Computed values

| compound | method | remark | result |
|---|---|---|---|
| LaSF(001) with a ScAlN2(110) [wurtzite (10-10)] overlayer | r2SCAN+rVV10 | - | work of separation 0.979 J/m²; shortest distance across 2.42 Å; interface dipole -1.45 eV |
| Ag(100) contact on 4H SiC(10-10) | r2SCAN+rVV10 with HSE06 band edges | this method failed a lab check: a barrier's change between two metals on one substrate | electron barrier 1.91 eV; hole barrier 1.23 eV |
| Pm-3m TbHg(110) on C2/c BeP2(110) | r2SCAN+rVV10 | this method failed a lab check: work of separation | work of separation 1.60 J/m² |
| In0.6875Al0.125Ga0.1875As0.875Sb0.125/InxAl1−xAs (x = 0.9375) interface grown on In0.9375Al0.0625As(001) | HSE06 + SOC | - | electron barrier from the first layer into the second -0.100 eV; hole barrier from the first layer into the second 0.129 eV; calculated first layer's gap 0.404 eV; calculated second layer's gap 0.433 eV |
| CaF2(111) with a Nb3Se4(10-10) overlayer | r2SCAN+rVV10 | - | shortest distance across 2.15 Å; interface dipole 0.807 eV |
| Cu2SnS3(010) with a ZrCoBi(110) overlayer | r2SCAN+rVV10 | - | work of separation 2.00 J/m²; shortest distance across 2.28 Å; interface dipole -1.12 eV |
| Ga(010) coating on X1 oxyorthosilicate-structured La2SiO5(100) | r2SCAN+rVV10 | - | spacing 2.35 Å |
| AuI(001) with a NaBr(100) overlayer | r2SCAN+rVV10 | - | work of separation 0.179 J/m²; shortest distance across 3.91 Å; interface dipole 0.0611 eV |
| CoPt(100) contact on SiC(110) (F-43m) | r2SCAN+rVV10 with HSE06 band edges | this method failed a lab check: a barrier's change between two metals on one substrate | electron barrier 0.823 eV; hole barrier 1.40 eV |
| phosphorene on Bi2Te2Se | r2SCAN+rVV10 with HSE06 band edges | this method failed a lab check: barrier for holes | hole barrier from the lower sheet into the upper -0.277 eV |
| GdSb(100) contact on SrMg2N2(0001) | r2SCAN+rVV10 with HSE06 band edges | this method failed a lab check: a barrier's change between two metals on one substrate; 4f levels left out | electron barrier 1.20 eV; hole barrier 1.75 eV |
| SnSb2Te4(0001) with a TmTl(110) overlayer | r2SCAN+rVV10 | - | shortest distance across 2.94 Å; interface dipole -0.476 eV |